hybrid DFT (HSE06) run on BaZnB2O5 (C2) finished: calculated band-gap energy = 5.4 eV
DFT (r2SCAN) run on Ca₃Zn₃Ga₂ (Cmcm, no. 63), (021) facet finished: electron work function = 3.0 eV
B3LYP run on Ca3CuZr4(AsO4)8 (Fmm2) finished: calculated band-gap energy = 3.8 eV
DFT (r2SCAN) run on SrMg₂Au (Cmcm, no. 63) finished: E_f = -0.5 eV/atom
r²SCAN+rVV10 run on ordered Mg₀.₂₅Hg₀.₂₅Zn₀.₅Se (I4̄, no. 82) finished: volume per atom = 25 A^3/atom
RPBE run on Pd₃Cu₁₃ (Amm2, no. 38), (111) facet, slab: large finished: RPBE-calculated adsorption energy E_ads for OOH = 3.565 eV
hybrid DFT (HSE06) run on Zn₃Mn₉O₁₆ (P4̄m2, no. 115) finished: calculated smallest valence-to-conduction band separation at the same k-point = 2.81 eV
DFT (r2SCAN) run on Sc2Si3O9 (P63/mcm) finished: E_f = -3.2 eV/atom